First-principles data

DD-r²SCAN predicts that the (La_Hf + S_O) complex in m-HfO₂ (in its lowest form at each charge) (remark: not checked against measurements) has a lowest principal value of the elastic dipole tensor for q = +1, EF = E_VBM (positive = expansive) of 15.6 eV, a middle eigenvalue of the elastic dipole tensor, charge state +1, EF at the valence band maximum (positive for lattice expansion) of 32.5 eV and an elastic dipole tensor, max. principal value (q = +1, EF at VBM, > 0 for expansion) of 39.0 eV.
DD-r²SCAN gives the (Hf_In + Oᵢ) complex in cubic In₂O₃ (in its lowest form at each charge) (remark: the pair may not be bound; the supercell may bias an open shell's anisotropy; not checked against measurements) a lowest principal value of the elastic dipole tensor for q = +2, EF = E_VBM (positive = expansive) of 8.6 eV, a middle eigenvalue of the elastic dipole tensor, charge state +2, EF at the valence band maximum (positive for lattice expansion) of 9.7 eV and an elastic dipole tensor, max. principal value (q = +2, EF at VBM, > 0 for expansion) of 15.1 eV.
DD-r²SCAN gives the (Ta_Zr + Y_Zr) complex in monoclinic ZrO₂ (in its lowest form at each charge) (remark: not checked against measurements) an algebraically smallest eigenvalue of Pij, the elastic dipole tensor, in the 0 charge state (positive if the crystal expands) of 0.1 eV, a middle principal value of the elastic dipole tensor Pij at q = 0 (positive = expands the crystal) of 2.6 eV and a maximum eigenvalue of the elastic dipole tensor Pij for q = 0 (positive = expansive) of 5.5 eV.
HSE06 gives the (As_Ga + Mg_Ga) complex in GaAs (in its lowest form at each charge) a lowest principal value of the elastic dipole tensor for q = +1, EF = E_VBM (positive = expansive) of 4.8 eV, a middle eigenvalue of the elastic dipole tensor, charge state +1, EF at the valence band maximum (positive for lattice expansion) of 5.2 eV and an elastic dipole tensor, max. principal value (q = +1, EF at VBM, > 0 for expansion) of 5.2 eV.
DD-r²SCAN gives the (La_Zr + P_Si) complex in zircon (ZrSiO₄) (in its lowest form at each charge) (remark: not checked against measurements) an algebraically smallest eigenvalue of Pij, the elastic dipole tensor, in the 0 charge state (positive if the crystal expands) of 19.5 eV, a middle principal value of the elastic dipole tensor Pij at q = 0 (positive = expands the crystal) of 23.9 eV and a maximum eigenvalue of the elastic dipole tensor Pij for q = 0 (positive = expansive) of 24.2 eV.
HSE06 gives the point defect Beᵢ in α-CaF₂ (in the lowest form on its migration path) (remark: a rival form or path lies close; not checked against measurements) a lowest principal value of the elastic dipole tensor for q = +2, EF = E_VBM (positive = expansive) of 9.7 eV, a middle eigenvalue of the elastic dipole tensor, charge state +2, EF at the valence band maximum (positive for lattice expansion) of 13.6 eV and an elastic dipole tensor, max. principal value (q = +2, EF at VBM, > 0 for expansion) of 13.6 eV.
HSE06 predicts that F on O's site next to Si on Hf's site in HfSiO4 [I41/amd] (in its lowest form at each charge) (remark: the supercell may bias an open shell's anisotropy; not checked against measurements) has an algebraically smallest eigenvalue of Pij, the elastic dipole tensor, in the 0 charge state (positive if the crystal expands) of -1.1 eV, a middle principal value of the elastic dipole tensor Pij at q = 0 (positive = expands the crystal) of 6.4 eV and a maximum eigenvalue of the elastic dipole tensor Pij for q = 0 (positive = expansive) of 6.9 eV.
HSE06 gives the (C_Si + Naᵢ) complex in alpha-quartz SiO₂ [P3₂21] (in its lowest form at each charge) (remark: the pair may not be bound; the supercell may bias an open shell's anisotropy; not checked against measurements) a lowest principal value of the elastic dipole tensor for q = +2, EF = E_VBM (positive = expansive) of -7.3 eV, a middle eigenvalue of the elastic dipole tensor, charge state +2, EF at the valence band maximum (positive for lattice expansion) of -3.8 eV and an elastic dipole tensor, max. principal value (q = +2, EF at VBM, > 0 for expansion) of 8.4 eV.
DD-r²SCAN gives the point defect Sc_Sn in rutile SnO₂ (in its lowest form at each charge) (remark: not checked against measurements) a lowest principal value of the elastic dipole tensor for q = -1, EF = E_VBM (positive = expansive) of 1.8 eV, a middle eigenvalue of the elastic dipole tensor, charge state -1, EF at the valence band maximum (positive for lattice expansion) of 3.4 eV and an elastic dipole tensor, max. principal value (q = -1, EF at VBM, > 0 for expansion) of 5.8 eV.
DD-r²SCAN predicts that the (Be_Ga + Ca_Ga) complex in GaN (in its lowest form at each charge) (remark: not checked against measurements) has a lowest principal value of the elastic dipole tensor for q = -1, EF = E_VBM (positive = expansive) of 3.8 eV, a middle eigenvalue of the elastic dipole tensor, charge state -1, EF at the valence band maximum (positive for lattice expansion) of 4.8 eV and an elastic dipole tensor, max. principal value (q = -1, EF at VBM, > 0 for expansion) of 6.3 eV.
HSE06 predicts that the (Hf_Al + N_O) complex in sapphire (Al₂O₃) (in its lowest form at each charge) (remark: the supercell may bias an open shell's anisotropy; not checked against measurements) has a lowest principal value of the elastic dipole tensor for q = +1, EF = E_VBM (positive = expansive) of 15.9 eV, a middle eigenvalue of the elastic dipole tensor, charge state +1, EF at the valence band maximum (positive for lattice expansion) of 19.2 eV and an elastic dipole tensor, max. principal value (q = +1, EF at VBM, > 0 for expansion) of 24.0 eV.
HSE06 gives the (Pt_Si + Sn_Si) complex in Si (in its lowest form at each charge) a lowest principal value of the elastic dipole tensor for q = -1, EF = E_VBM (positive = expansive) of -2.2 eV, a middle eigenvalue of the elastic dipole tensor, charge state -1, EF at the valence band maximum (positive for lattice expansion) of 5.6 eV and an elastic dipole tensor, max. principal value (q = -1, EF at VBM, > 0 for expansion) of 14.4 eV.